When the reaction O-Zr(C5H5)(NMe2)2* + H2O → O-Zr(C5H5)(NMe2)(OH)* + HNMe2 (co-reactant's ligand exchange; following O-H* + ZrCp(NMe2)3 → O-Zr(C5H5)(NMe2)2* + HNMe2; the grafted Zr is bonded to two O of the surface) on hydroxylated monoclinic ZrO<sub>2</sub>(-111) with 4.5 bridging OH/nm² (1.33 nm² cell) is calculated with transition-state theory on HSE06-D3(BJ)//r2SCAN+rVV10 (remark: r2SCAN+rVV10 missed its lab check on barriers; a higher saddle may lie on the way; the barrier may be largely the molecule's release from another site), the log10 of the rate in s⁻¹ per unoccupied site for gas-phase reactant at 1 Torr crossing the barrier at 300 °C is -4.3, the log10 of the rate in s⁻¹ per unoccupied site for gas-phase reactant at 1 Torr crossing the barrier at 400 °C is -3.4, the log k (base 10, s⁻¹) referenced to the adsorbed state, T = 100 °C is -11.0, the log k (base 10, s⁻¹) referenced to the adsorbed state, T = 200 °C is -6.0, the log k (base 10, s⁻¹) referenced to the adsorbed state, T = 300 °C is -2.7 and the log k (base 10, s⁻¹) referenced to the adsorbed state, T = 400 °C is -0.4. When an In atom (neighbours O at 2.11, 2.17, 2.20, 2.32 and 2.40 Å; H at 1.82 Å; nearest metal Ga at 3.04 Å; 1.82 Å from the defect) at an O vacancy holding one H (charge -1; as H on metal; the missing O was bonded to 2 In and 1 Ga; nearest metals In at 1.9 Å, In at 2.5 Å, Ga at 3.1 Å, Ga at 3.7 Å and Ga at 3.8 Å) in amorphous-phase InGaZnO<sub>4</sub> is calculated with r2SCAN ΔSCF (remark: not checked against measurements; a learned potential made the glass; it may ionize in a larger cell; metals trap two of the electrons, and in HSE06 such forms are almost never as stable as charge +1; without the cell's charged background, about 0.2 eV higher per unit of positive charge), the In 3d XPS binding energy shift vs. the mean over In atoms in the defect-free film is -0.44 eV. We ran HSE06 on H interstitial in amorphous In-Ga-Zn-O (In:Ga:Zn = 2:2:1) (168-atom sample no. 3, Fermi level at the conduction band minimum, against ½H2) (remark: a learned potential made the glass; not checked against measurements; includes a lasting rearrangement of the glass) and found that its minimum E<sub>form</sub> over sites (q = -1, hydroxyl next to 2 trapped electrons) is -0.16 eV. We ran ωB97X-D3(BJ) on gaseous MoH(NH2)I4 and found that its μ is 1.79 D. When the N–C complex (NO–CO) in alpha-aluminum oxide (charge +1, spin 1, about C1 symmetry, nucleus: Al with 5 O at 1.84 to 2.00 Å and 1 C at 2.14 Å, 2.14 Å from the atom with the most spin) is calculated with HSE06 (remark: the ground state is unsure; the isotropic part lacks core polarization), the smallest-magnitude principal value of the ²⁷Al hyperfine tensor is 50.4 MHz, the intermediate-magnitude principal component of A(²⁷Al) is 50.6 MHz and the aluminum-27 A-tensor principal value with the largest magnitude is 69.9 MHz. We ran LC-ωPBE-D3(BJ)/SMD//B3LYP-D4 with no outer waters on the reaction [Ga(H<sub>2</sub>O)<sub>6</sub>]³⁺ + CHO<sub>2</sub>⁻ ⇌ [Ga(CHO<sub>2</sub>)(H<sub>2</sub>O)<sub>5</sub>]²⁺ + H<sub>2</sub>O in aqueous solution (ligand, in any protonation state: formate) (remark: the same calculation in ωB97M-V/SMD missed its lab check; the method's mean absolute error on like measurements is 8.8 log units) and found that its base-10 logarithm of the binding constant K at 25 °C is 12.4. We ran rev-vdW-DF2 on the band of the bend of NH bonded to two Si (the higher in wavenumber of 2 such; one mode per cell) at the reacting site before the step N-H* + SiMe3Cl → N-SiMe2Cl* + CH4 on β-phase Si<sub>3</sub>N<sub>4</sub> (0001) surface with areal densities of 6.0 NH<sub>2</sub>/nm² and 6.0 NH/nm² (1.5 nm² cell) (remark: not checked against measurements) and found that its infrared intensity per cell for polarization perpendicular to the surface is 8.3 km/mol. We ran r2SCAN+rVV10 on a (001)-oriented ferroelectric BaTiO<sub>3</sub> film (P4mm) sandwiched between short-circuited TiC(001) electrodes (17 cation planes thick, ending in TiO2, rock-salt TiC strained to fit the film, abrupt single-domain model, at the interface that the polarization points away from) (remark: not checked against measurements; the electrode is strained by up to 8.2%) and found that its surface density of contacts between the film's O and the electrode's Ti is 12.7 per nm², its shortest O(film)–Ti(electrode) distance is 2.09 Å, its interatomic distance averaged over O(film)···Ti(electrode) contacts is 2.09 Å, its surface density of contacts between the film's Ti and the electrode's C is 6.4 per nm², its shortest Ti(film)–C(electrode) distance is 2.16 Å and its interatomic distance averaged over Ti(film)···C(electrode) contacts is 2.16 Å. When layered hexagonal (held flat) AlN with Sc on 16.7% of the cation sites (clamped to the wurtzite phase's (0001) plane at +3% biaxial strain, one quasi-random Al40Sc8N48 cell) is calculated with r2SCAN+rVV10, the cell volume divided by the number of cation sites is 20.02 Å3, the axial ratio c/a is 1.316 and the σ<sub>∥</sub> (mean in-plane stress, tensile positive) is -12.0 GPa. When a Nb-for-In substitution (NbIn) in indium(III) phosphide (neutral, 2 unpaired electrons, 1e20 defects/cm³) is calculated with PBEsol (partly with r2SCAN force constants) + T-matrix and Boltzmann transport (remark: the same calculation in r2SCAN missed its lab check; leaves out scattering by the defect's spin or reorientation; from a small supercell, whose images affect the defect strongly), the mode-averaged phonon-defect scattering rate at ν = 0.5 THz is 0.027 ns⁻¹, the mode-averaged phonon-defect scattering rate at ν = 1 THz is 0.83 ns⁻¹, the mode-averaged phonon-defect scattering rate at ν = 1.5 THz is 13 ns⁻¹, the mode-averaged phonon-defect scattering rate at ν = 2 THz is 39 ns⁻¹ and the mode-averaged phonon-defect scattering rate at ν = 3 THz is 3.3 ns⁻¹. When anatase TiO<sub>2</sub> co-doped with 3 Ga and 3 Ta on Ti sites per 8 formula units (one quasi-random cell, stress-free, space group P1) is calculated with r2SCAN+rVV10 (remark: not checked against measurements), the normalised weight w_O at the valence band edge is 0.93, the normalised weight w_Ta at the valence band edge is 0.05, the Ti contribution to the conduction band minimum is 0.68 and the Ta contribution to the conduction band minimum is 0.29. When the O–Si complex (O<sub>i</sub>–Si<sub>Hf</sub>) in monoclinic hafnia (charge -2, at a 3-fold site of O, C1 symmetry, local vibrational mode: the highest of 3, mainly a stretch of O-Si) is calculated with r2SCAN (remark: its lab check passed, but had no case like this), the ²⁸Si→³⁰Si isotope shift of the harmonic frequency for the defect's Si atom is -4.7 cm⁻¹ and the ¹⁶O → ¹⁸O isotope shift of the harmonic frequency for an O atom 1.64 Å from the defect Si atom is -33.6 cm⁻¹. When Ir_Al-V_Al pair in AlIr (Pm-3m) is calculated with r2SCAN (remark: not checked against measurements; pairs of vacancies form at almost no cost in this crystal), the binding energy of the complex (Al vacancy and Ir on Al's site, > 0 is attractive) is -0.15 eV. We ran r2SCAN on zinc- and silicon-codoped wurtzite Al<sub>0.67</sub>Sc<sub>0.33</sub>N, with 8.33% and 8.33% of cation sites occupied, respectively (stress-free, one quasi-random Al24Sc16Si4Zn4N48 cell) (remark: the same calculation in r2SCAN+rVV10 missed its lab check) and found that its high-frequency dielectric constant perpendicular to the c axis is 5.12 and its high-frequency dielectric constant parallel to the c axis is 5.37. When the aqueous cleavage of the Si-N bond of Si(OH)2-NH in the ring Si(OH)2NH(SiH2NH)3 (a cluster model of silicon nitride) by water (3 further explicit waters, in pure water, associative path) is calculated with ωB97M-V/SMD//B3LYP-D4 (remark: this method missed its lab check; a lower path may exist; ωB97M-V's Si-N barriers are far below those from measured etch rates), the activation free energy at 25 °C (largest rise from the reactants or any earlier minimum) is 87.3 kJ mol⁻¹ and the decadic logarithm of the Eyring–Polanyi rate per bond in s⁻¹ at 25 °C in neat water is -2.5. When the gas-phase reaction WCl5(NMe3) → WCl5 + NMe3 is calculated with ωB97M(2)//PBE0-D3(BJ) (remark: this method missed its lab check; spin-orbit coupling is treated only roughly), the BDE at 298 K is 110.2 kJ mol⁻¹. When breakdown of CH<sub>3</sub>CO already adsorbed on ruthenium (10-11) into CH<sub>3</sub>* and CO* is calculated with RPBE//rev-vdW-DF2 (remark: not checked against measurements), the reaction energy with each species adsorbed separately is -0.51 eV. We ran HISS + transition-state theory with r2SCAN prefactors on oxygen vacancy in amorphous In–Zn–O (In:Zn = 5:1) (174-atom sample no. 7) (remark: a learned potential made the glass; not checked against measurements; the highest saddle's energy is only estimated; corrected for the glass's own relaxation) and found that its activation energy of the defect diffusion coefficient, charge +2, 100–400 °C is 0.91 eV and its log10 of the Arrhenius prefactor of the diffusivity in cm²/s for charge +2 between 100 and 400 °C is -1.2. We ran r2SCAN+rVV10 on the 180° polarization domain wall on (21-30) in wurtzite-structure CuI (an IDB* with a kink every 2½ cells, whose step moves those kinks) (remark: not checked against measurements; a lower form on the path isn't counted) and found that its domain wall energy per unit area is 10.7 mJ/m², its E<sub>a</sub> for one-step motion of the whole domain wall, per unit area is 39.7 mJ/m² and its electric field that suppresses the barrier to collective motion of the entire domain wall at 0 K is 26 MV/cm. When a C atom (in C12H13Ru; bonded to H, 2 C and Ru; one of 5 alike) of reacted (benzene)(1,3-cyclohexadiene)ruthenium (split into C12H13Ru (on Al and Ru) and H (on Ru)) on clean (110)-oriented RuAl surface (coverage 1.00 per nm²) is calculated with r2SCAN+rVV10 (remark: other products may be lower), the length of the C–H bond is 1.08 Å, the length of the shortest carbon–carbon bond is 1.43 Å, the upper end of the C–C bond-length range is 1.48 Å, the length of the C–Ru bond is 2.24 Å and the vertical position with respect to the top non-H surface atom prior to adsorption is 2.8 Å. We ran r2SCAN+rVV10 with HSE06 band edges on a Ta-for-Ge substitution (TaGe) in alpha-germanium monotelluride (R3m) (in the growth that favours it most, with chemical potentials relative to the elements of -1.33 eV for Ta and 0 eV for Ge) (remark: not checked against measurements) and found that its defect formation energy at mid-gap is 2.43 eV. We ran r2SCAN on N-substituted O site in an a-HfO<sub>2</sub> stack with TiN(001) electrodes on both sides and 5.2 more O per square nanometre (2.1 Å from the electrode's outer plane at interface 1, at a site bonded to 1 Hf + 1 Ti, 8.6×10¹³ per cm²) (remark: one site in one model) and found that its change in the electrode's Bader electron count caused by the defect is -0.09, its d<sub>min</sub> of the N atom (bond to Ti) is 1.74 Å and its q<sub>B</sub>(N), the net Bader charge is -1.41 e. We ran r2SCAN+rVV10 on polar orthorhombic (Pca21) Hf<sub>0.5</sub>Zr<sub>0.5</sub>O<sub>2</sub> with Si on 6.25% of the cation sites (stress-free, one quasi-random Hf15Zr15Si2O64 cell, uniform polarization reversal with the polar and spacer layers swapping roles) (remark: not checked against measurements) and found that its total energy change on polarization reversal with the dopant configuration frozen is -2.3 meV per formula unit and its P<sub>s</sub> = ΔP/2 along the c axis is 40.6 μC/cm2. We ran B2GP-PLYP-D3(BJ)//ωB97X-D3(BJ) on the removal of one chlorine atom from an isolated Mg(SiH<sub>3</sub>)Cl molecule to leave Mg(SiH<sub>3</sub>) (remark: not checked against measurements) and found that its BDE at 0 K is 4.78 eV.